thermal atomic layer deposition of W on W(110) using W((CH3)3CN)2(N(CH3)2)2 followed by B2H6, doses: 10 Pa for 2 s then 100 Pa for 10 s, with 5 s purges by a mean-field microkinetic model on optB88-vdW//rev-vdW-DF2 (worse than guessing on published processes) (remark: this model missed its lab check; the model has no sink for the precursor's carbon, so any that stays limits growth; no growth of W, with solid B favoured; that may be false, as this functional puts deposition too far uphill) => net GPC (W, 200 °C) 0.00 atoms/nm², net GPC (W, 300 °C) 0.00 atoms/nm², net GPC (W, 400 °C) 0.00 atoms/nm²